Calculated properties

Task: estimate the ωB97M-V//ωB97X-D3(BJ) result for the electron-attachment-induced dissociation of vapor-phase CF3CF=CHF into CF3CCHF⁻ and neutral F (parent molecule: (Z)-1,2,3,3,3-pentafluoropropene) (remark: not checked against measurements).
Answer: 0 K thermochemical limit for the reaction 2.54 eV

Q: What does HSE06-D3(BJ)//r2SCAN+rVV10 give for the reaction Hf(Me2amd)* + 3 F* → Hf vacancy + HfF3(Me2amd)(g) (Me2amd = N,N'-dimethylacetamidinate) at a top Hf atom (originally bonded to already come out onto the surface, 6.3 Å from its site, and has 6 F) on surface-fluorinated monoclinic HfO2(-111) (F coverage: 18.3 atoms/nm²) (rebuilt surface geometry, in-plane cell area 1.31 nm²) (remark: not checked against measurements; the surface has many rebuilt forms, and lower ones may exist; the surface is metastable, as it has a lower form)?
A: The E_des of the etch product is 2.91 eV.

Q: What does ωB97M-V//r2SCAN+rVV10 give for the reaction Zr* + F* + H2(g) → ZrH* + HF(g) at a top Zr atom (originally bonded to 6 F) on beta-ZrF4 (100) (1.54 nm² surface cell) (remark: not checked against measurements)?
A: The reaction energy ΔE for taking up the ligand is 2.30 eV.

Q: What does ωB97M-V/SMD//B3LYP-D4 with no outer waters give for the aqueous conversion of [Co(C2HO4)(H2O)5]⁺ (octahedral, quartet, ligand bound by 1 carboxyl O, protonated at carboxyl O) to [Co(C2HO4)(H2O)4]⁺ (octahedral, quartet, ligand bound by 2 carboxyl O, protonated at carboxyl O) (balanced by liquid water; ligand, in any protonation state: oxalate) (remark: not checked against measurements)?
A: The standard Gibbs energy change (ΔG°, 25 °C) is -12.8 kJ/mol.

Q: What does rev-vdW-DF2 give for the reaction CH2CHCHCHO* + O* → CH2CHCHCO* + OH* on Rh(211) (remark: not checked against measurements)?
A: The reaction energy for separately adsorbed reactants and products is 0.02 eV.

Q: What does DD-PBE0 on HSE06 geometries give for Cu on Ti's site in rutile TiO2 (space group P42/mnm) (charge +2, spin 5/2, about C1 symmetry, nucleus: Ti with 6 O at 1.82 to 2.13 Å, 3.19 Å from the atom with the most spin) (remark: not checked against measurements; a lower, rearranged state exists)?
A: The e²qQ/h of ⁴⁷Ti is 18.7 MHz.

Task: estimate the ωB97M-V/C-PCM//B3LYP-D4 result for the wet-etch reaction in which aqueous OH⁻ breaks the Si-Si bond of silicon modeled as a SiH2(SiH3)-SiH3 cluster (explicit solvation by 3 further H2O, 1 mol dm⁻³ etchant, by an associative mechanism) (remark: this method missed its lab check; in ωB97M-V/SMD it lies below a neighboring minimum, so is no barrier from that side).
Answer: Gibbs free energy of TS3 (H transfer) relative to the separated reactants at 25 °C 28.1 kJ/mol

Task: estimate the RPBE//rev-vdW-DF2 result for the splitting of surface-bound SiHN(C(CH3)(NCH3))(CH3) into surface-bound SiN(C(CH3)(NCH3))(CH3) and one hydrogen adatom on the Ni-terminated (100) face of δ-phase Ni2Si (unit cell with b < a < c) (remark: not checked against measurements; the surface itself rearranges).
Answer: reaction energy for separately adsorbed reactants and products -0.26 eV